First-principles data

Q: What does MACE-MPA-0+D3(BJ) (machine-learned potential) give for Sc2OS2 (Cmc2_1, orthorhombic)?
A: The incompressibility is 109 GPa.

Task: estimate the PET-MAD-S 1.6+D3(BJ) (machine-learned potential) result for NbSe2H (R3m).
Answer: C44 8.93 GPa and Poisson's ratio (Hill) 0.236

Q: What does HSE06 hybrid DFT give for HfZrBi2S2 (Imm2, orthorhombic)?
A: The E_f is -0.9 eV per atom.

Task: estimate the HSE06 hybrid DFT result for Pb3SnSTe3 (R3m) (+2% uniaxial strain along [0001]).
Answer: unit-cell parameter a 4.456 Å, lattice parameter c 44.94 Å, calculated density 7.446 g/cm^3, average nearest-neighbour interatomic distance 3.082 Å, d_min(Te–first shell) 3.090 Å and maximum first-shell Te–neighbour separation r_max 3.377 Å

Q: What does DFT-LDA give for strontium monoxide (F-43m, cubic) (lattice fixed to that of BaO)?
A: The calculated minimum direct band gap is 2.438 eV.
In experiments on unstrained SrO (NaCl type, Fm-3m), the smallest direct gap is 5.79 eV (single crystal, 2 K, direct gap at X point).

Q: What does DFT (PBEsol) give for MgYZn2Ga (I-4m2, tetragonal) (lattice fixed to that of MgYZn2Pb)?
A: The DOS near E_F (about ±0.2 eV) is 0.530 states/eV per atom.

Q: What does r2SCAN meta-GGA give for NaIrS2 (R-3m, rhombohedral)?
A: The directional harmonic mean hole mass ⟨1/m_h*⟩⁻¹ is 0.936 mₑ.

Q: What does DFT (PBEsol) give for Sb3Ga2N4As (R3m) (remark: without LO-TO splitting)?
A: The highest Γ-point phonon frequency is 673 cm⁻¹.

Task: estimate the HSE06 hybrid DFT result for Cu4SnGeS6 (Cm, monoclinic).
Answer: mean atomic volume 19 Å³ per atom

Q: What does r2SCAN meta-GGA give for Cu2InBSe4 (I-4, tetragonal)?
A: The E_f is -0.3 eV per atom.

Q: What does DFT (PBEsol) give for LaCoNiAs2 (I-4m2, tetragonal) (-3% axial strain along [001] at fixed cross-section)?
A: The lowest zone-center optical phonon frequency (negative if imaginary) is 22.35 cm⁻¹.

Q: What does HSE06 hybrid DFT give for TiZrIn (P6_3/mmc, hexagonal)?
A: The E_f is -0.2 eV per atom.

Q: What does DFT-LDA give for TaNbCN (P6_3mc, hexagonal)?
A: The DOS near E_F (about ±0.2 eV) is 0.302 states/eV per atom.

Q: What does r2SCAN+D3(BJ) give for 2H-tungsten(IV) sulfide (P6_3/mmc, hexagonal) (+2.4% shear deformation between [0001] and [11-20])?
A: The average nearest-neighbour interatomic distance is 2.404 Å, the d_min(S–first shell) is 2.404 Å and the maximum first-shell S–neighbour separation r_max is 2.406 Å.

Q: What does HSE06+D3(BJ) give for TiAs2O6Cl2 (P-3)?
A: The conduction-band effective mass is 2.37 mₑ.

Task: estimate the HSE06 hybrid DFT result for RbLiSeO4 (F-43m, cubic).
Answer: E_f -1.5 eV per atom